DFT results

With r2SCAN, we obtain for HfFe2Pd9 [P4/mmm] a Fermi-level DOS projected onto Hf 5d orbitals (per eV per Hf atom) of 0.29, a Fermi-level DOS projected onto Fe 3d orbitals (per eV per Fe atom) of 0.31 and a Fermi-level DOS projected onto Pd 4d orbitals (per eV per Pd atom) of 0.30.
Calculations on orthorhombic Sc₃P (scandium phosphide) [#63] with r2SCAN yield a Fermi-level DOS projected onto Sc 3d orbitals (per eV per Sc atom) of 0.84 and a Fermi-level DOS projected onto P 3p orbitals (per eV per P atom) of 0.078.
With r2SCAN, we obtain for Mn3AlC [Pm-3m] a Fermi-level DOS projected onto Mn 3d orbitals (per eV per Mn atom) of 0.65, a Fermi-level DOS projected onto Al 3p orbitals (per eV per Al atom) of 0.18 and a Fermi-level DOS projected onto C 2p orbitals (per eV per C atom) of 0.17.
Calculations on rhombohedral YLaSbTe [#160] with r2SCAN+rVV10 yield a Fermi-level DOS projected onto La 5d orbitals (per eV per La atom) of 0.67, a Fermi-level DOS projected onto La 4f orbitals (per eV per La atom) of 0.14, a Fermi-level DOS projected onto Y 4d orbitals (per eV per Y atom) of 0.62, a Fermi-level DOS projected onto Sb 5s orbitals (per eV per Sb atom) of 0.003, a Fermi-level DOS projected onto Sb 5p orbitals (per eV per Sb atom) of 0.078 and a Fermi-level DOS projected onto Te 5s orbitals (per eV per Te atom) of 0.003.
Calculations on orthorhombic BiSnAsS [#25] with r2SCAN+rVV10 yield a Fermi-level DOS projected onto S 3p orbitals (per eV per S atom) of 0.023.
Calculations on orthorhombic Sc-Mg-Co compound Sc₅Mg₂Co₂ [#64] with r2SCAN yield a Fermi-level DOS projected onto Sc 3d orbitals (per eV per Sc atom) of 0.80 and a Fermi-level DOS projected onto Co 3d orbitals (per eV per Co atom) of 0.52.
Calculations on rhombohedral Pr₂Rh₃Ge (praseodymium rhodium germanide) [#166] with r2SCAN yield a Fermi-level DOS projected onto Pr 5d orbitals (per eV per Pr atom) of 0.47, a Fermi-level DOS projected onto Rh 4d orbitals (per eV per Rh atom) of 0.40, a Fermi-level DOS projected onto Ge 4s orbitals (per eV per Ge atom) of 0.046 and a Fermi-level DOS projected onto Ge 4p orbitals (per eV per Ge atom) of 0.39.
With r2SCAN, we obtain for hexagonal Y-Mg-Zr compound YMg₆Zr [#187] a Fermi-level DOS projected onto Y 4d orbitals (per eV per Y atom) of 1.58 and a Fermi-level DOS projected onto Zr 4d orbitals (per eV per Zr atom) of 1.32.
Calculations on Sc5Mg2Pd2In [P4/mbm] with r2SCAN yield a Fermi-level DOS projected onto Sc 3d orbitals (per eV per Sc atom) of 1.03, a Fermi-level DOS projected onto Pd 4d orbitals (per eV per Pd atom) of 0.055, a Fermi-level DOS projected onto In 5s orbitals (per eV per In atom) of 0.009 and a Fermi-level DOS projected onto In 5p orbitals (per eV per In atom) of 0.35.
With r2SCAN, we obtain for La10Ge3P3 [P-62m] a Fermi-level DOS projected onto La 5d orbitals (per eV per La atom) of 1.23, a Fermi-level DOS projected onto La 4f orbitals (per eV per La atom) of 0.11, a Fermi-level DOS projected onto Ge 4s orbitals (per eV per Ge atom) of 0.015, a Fermi-level DOS projected onto Ge 4p orbitals (per eV per Ge atom) of 0.26 and a Fermi-level DOS projected onto P 3p orbitals (per eV per P atom) of 0.091.
With r2SCAN, we obtain for SrCu2Sn2 [C2/m] a Fermi-level DOS projected onto Sr 4d orbitals (per eV per Sr atom) of 0.38, a Fermi-level DOS projected onto Cu 3d orbitals (per eV per Cu atom) of 0.11, a Fermi-level DOS projected onto Sn 5s orbitals (per eV per Sn atom) of 0.043 and a Fermi-level DOS projected onto Sn 5p orbitals (per eV per Sn atom) of 0.49.
With r2SCAN, we obtain for trigonal YMg₂P₂ (yttrium magnesium phosphide) [#164] a Fermi-level DOS projected onto Y 4d orbitals (per eV per Y atom) of 0.96 and a Fermi-level DOS projected onto P 3p orbitals (per eV per P atom) of 0.075.
With r2SCAN, we obtain for hexagonal Mg₃AuAl₃Si₂ (magnesium gold aluminum silicide) [#189] a Fermi-level DOS projected onto Au 5d orbitals (per eV per Au atom) of 0.065, a Fermi-level DOS projected onto Al 3p orbitals (per eV per Al atom) of 0.17 and a Fermi-level DOS projected onto Si 3p orbitals (per eV per Si atom) of 0.16.
With r2SCAN, we obtain for hexagonal Pr₂Mn₃Cu₉P₇ (praseodymium manganese copper phosphide) [#174] a Fermi-level DOS projected onto Pr 5d orbitals (per eV per Pr atom) of 0.15, a Fermi-level DOS projected onto Mn 3d orbitals (per eV per Mn atom) of 0.12, a Fermi-level DOS projected onto Cu 3d orbitals (per eV per Cu atom) of 0.037 and a Fermi-level DOS projected onto P 3p orbitals (per eV per P atom) of 0.098.
Calculations on tetragonal La-Sc-In compound La₂ScIn [#123] with r2SCAN yield a Fermi-level DOS projected onto La 5d orbitals (per eV per La atom) of 0.96, a Fermi-level DOS projected onto La 4f orbitals (per eV per La atom) of 0.11, a Fermi-level DOS projected onto Sc 3d orbitals (per eV per Sc atom) of 1.11, a Fermi-level DOS projected onto In 5s orbitals (per eV per In atom) of 0.004 and a Fermi-level DOS projected onto In 5p orbitals (per eV per In atom) of 0.17.
Calculations on tetragonal Y-Ni-Pd-Al compound Y₂NiPd₃Al₄ [#115] with r2SCAN yield a Fermi-level DOS projected onto Y 4d orbitals (per eV per Y atom) of 1.03, a Fermi-level DOS projected onto Ni 3d orbitals (per eV per Ni atom) of 0.75, a Fermi-level DOS projected onto Pd 4d orbitals (per eV per Pd atom) of 0.25 and a Fermi-level DOS projected onto Al 3p orbitals (per eV per Al atom) of 0.60.
With r2SCAN, we obtain for tetragonal Sr₂Pd₄AlGe₃ (strontium palladium aluminum germanide) [#115] a Fermi-level DOS projected onto Sr 4d orbitals (per eV per Sr atom) of 0.50, a Fermi-level DOS projected onto Pd 4d orbitals (per eV per Pd atom) of 0.30, a Fermi-level DOS projected onto Al 3p orbitals (per eV per Al atom) of 0.59, a Fermi-level DOS projected onto Ge 4s orbitals (per eV per Ge atom) of 0.042 and a Fermi-level DOS projected onto Ge 4p orbitals (per eV per Ge atom) of 0.61.
Calculations on cubic MgRu₂Sb (magnesium ruthenium antimonide) [#225] with r2SCAN yield a Fermi-level DOS projected onto Ru 4d orbitals (per eV per Ru atom) of 0.53, a Fermi-level DOS projected onto Sb 5s orbitals (per eV per Sb atom) of 0.016 and a Fermi-level DOS projected onto Sb 5p orbitals (per eV per Sb atom) of 0.13.
Calculations on Sr3PtGe3 [C2/m] with r2SCAN yield a Fermi-level DOS projected onto Sr 4d orbitals (per eV per Sr atom) of 0.28, a Fermi-level DOS projected onto Pt 5d orbitals (per eV per Pt atom) of 0.30, a Fermi-level DOS projected onto Ge 4s orbitals (per eV per Ge atom) of 0.024 and a Fermi-level DOS projected onto Ge 4p orbitals (per eV per Ge atom) of 0.35.
Calculations on tetragonal SnSrSe₂F [#129] with r2SCAN yield a Fermi-level DOS projected onto Sr 4d orbitals (per eV per Sr atom) of 0.011, a Fermi-level DOS projected onto Sn 5s orbitals (per eV per Sn atom) of 0.17, a Fermi-level DOS projected onto Sn 5p orbitals (per eV per Sn atom) of 0.13, a Fermi-level DOS projected onto Se 4p orbitals (per eV per Se atom) of 0.18 and a Fermi-level DOS projected onto F 2p orbitals (per eV per F atom) of 0.002.
Calculations on orthorhombic Ta-Ru-Al compound Ta₅Ru₆Al [#71] with r2SCAN yield a Fermi-level DOS projected onto Ta 5d orbitals (per eV per Ta atom) of 0.65, a Fermi-level DOS projected onto Ru 4d orbitals (per eV per Ru atom) of 0.58 and a Fermi-level DOS projected onto Al 3p orbitals (per eV per Al atom) of 0.23.
With r2SCAN, we obtain for cubic Hf-Ir-Pd-In compound HfIrPdIn [#216] a Fermi-level DOS projected onto Hf 5d orbitals (per eV per Hf atom) of 0.55, a Fermi-level DOS projected onto Ir 5d orbitals (per eV per Ir atom) of 0.66, a Fermi-level DOS projected onto Pd 4d orbitals (per eV per Pd atom) of 0.34, a Fermi-level DOS projected onto In 5s orbitals (per eV per In atom) of 0.044 and a Fermi-level DOS projected onto In 5p orbitals (per eV per In atom) of 0.45.
With r2SCAN, we obtain for orthorhombic Ta-Nb-Ir compound Ta₃Nb₂Ir [#65] a Fermi-level DOS projected onto Ta 5d orbitals (per eV per Ta atom) of 0.38, a Fermi-level DOS projected onto Nb 4d orbitals (per eV per Nb atom) of 0.46 and a Fermi-level DOS projected onto Ir 5d orbitals (per eV per Ir atom) of 0.24.
With r2SCAN, we obtain for Sc5NiGa4 [P4/mmm] a Fermi-level DOS projected onto Sc 3d orbitals (per eV per Sc atom) of 0.54, a Fermi-level DOS projected onto Ni 3d orbitals (per eV per Ni atom) of 0.48, a Fermi-level DOS projected onto Ga 4s orbitals (per eV per Ga atom) of 0.029 and a Fermi-level DOS projected onto Ga 4p orbitals (per eV per Ga atom) of 0.16.
Calculations on monoclinic Sc-Pd-Al compound Sc₂Pd₃Al₉ [#15] with r2SCAN yield a Fermi-level DOS projected onto Sc 3d orbitals (per eV per Sc atom) of 1.01, a Fermi-level DOS projected onto Pd 4d orbitals (per eV per Pd atom) of 0.16 and a Fermi-level DOS projected onto Al 3p orbitals (per eV per Al atom) of 0.16.
With r2SCAN, we obtain for CaCuN [P4/mmm] a Fermi-level DOS projected onto Ca 3d orbitals (per eV per Ca atom) of 0.10, a Fermi-level DOS projected onto Cu 3d orbitals (per eV per Cu atom) of 0.11 and a Fermi-level DOS projected onto N 2p orbitals (per eV per N atom) of 0.16.
Calculations on cubic Mg-Zr-Cu-Au compound MgZrCuAu [#216] with r2SCAN yield a Fermi-level DOS projected onto Zr 4d orbitals (per eV per Zr atom) of 0.96, a Fermi-level DOS projected onto Cu 3d orbitals (per eV per Cu atom) of 0.13 and a Fermi-level DOS projected onto Au 5d orbitals (per eV per Au atom) of 0.073.
With r2SCAN, we obtain for hexagonal InTi₄C₂S [#187] a Fermi-level DOS projected onto Ti 3d orbitals (per eV per Ti atom) of 0.45, a Fermi-level DOS projected onto In 5s orbitals (per eV per In atom) of 0.028, a Fermi-level DOS projected onto In 5p orbitals (per eV per In atom) of 0.11, a Fermi-level DOS projected onto C 2p orbitals (per eV per C atom) of 0.019 and a Fermi-level DOS projected onto S 3p orbitals (per eV per S atom) of 0.022.
With r2SCAN, we obtain for tetragonal Ba₂Au₄SnGe₃ (barium gold tin germanide) [#115] a Fermi-level DOS projected onto Ba 5d orbitals (per eV per Ba atom) of 0.42, a Fermi-level DOS projected onto Au 5d orbitals (per eV per Au atom) of 0.12, a Fermi-level DOS projected onto Sn 5s orbitals (per eV per Sn atom) of 0.068, a Fermi-level DOS projected onto Sn 5p orbitals (per eV per Sn atom) of 0.43, a Fermi-level DOS projected onto Ge 4s orbitals (per eV per Ge atom) of 0.053 and a Fermi-level DOS projected onto Ge 4p orbitals (per eV per Ge atom) of 0.55.
With r2SCAN+rVV10, we obtain for trigonal Y₃SbAs₂ [#164] a Fermi-level DOS projected onto Y 4d orbitals (per eV per Y atom) of 0.13, a Fermi-level DOS projected onto Sb 5s orbitals (per eV per Sb atom) of 0.00, a Fermi-level DOS projected onto Sb 5p orbitals (per eV per Sb atom) of 0.16, a Fermi-level DOS projected onto As 4s orbitals (per eV per As atom) of 0.00 and a Fermi-level DOS projected onto As 4p orbitals (per eV per As atom) of 0.064.
With r2SCAN, we obtain for orthorhombic Pt₂Si₃ (platinum silicide) [#62] a Fermi-level DOS projected onto Pt 5d orbitals (per eV per Pt atom) of 0.11 and a Fermi-level DOS projected onto Si 3p orbitals (per eV per Si atom) of 0.20.
Calculations on Zr4Ti2C3S3 [C2/c] with r2SCAN yield a Fermi-level DOS projected onto Zr 4d orbitals (per eV per Zr atom) of 0.30, a Fermi-level DOS projected onto Ti 3d orbitals (per eV per Ti atom) of 0.49, a Fermi-level DOS projected onto C 2p orbitals (per eV per C atom) of 0.025 and a Fermi-level DOS projected onto S 3p orbitals (per eV per S atom) of 0.028.